First-principles data

Crystal	Space group	Functional	Remark	Result
zircon-type NdCrO$_{4}$	-	r2SCAN+U and HSE06	has imaginary modes	electronic permittivity 3.93; refractive index 1.98; birefringence 0.185; reflectance below the gap 0.109; electronic polarisability 10.1 Å³ per formula unit; highest polar longitudinal frequency 966 cm-1
orthorhombic ZnMnSiO$_{4}$	Cmcm	r2SCAN+U and HSE06	-	electronic permittivity 3.32; ionic permittivity 7.87; refractive index 1.82; birefringence 0.036; reflectance below the gap 0.085; electronic polarisability 7.99 Å³ per formula unit
trigonal Ga$_{4}$Al$_{2}$O$_{9}$	P$\bar{3}$c1	HSE06 hybrid DFT	-	electronic permittivity 3.56; refractive index 1.89; birefringence 0.022; reflectance below the gap 0.094; electronic polarisability 15.3 Å³ per formula unit
rhombohedral ZnNiFe$_{4}$O$_{8}$	R3m	r2SCAN+U and HSE06	-	electronic permittivity 5.02; ionic permittivity 9.01; refractive index 2.24; birefringence 0.067; reflectance below the gap 0.146; electronic polarisability 20.3 Å³ per formula unit